TlAcO3 (space group P2_1/m), (0 0 1) slab by r²SCAN => surface energy 0.68 J/m²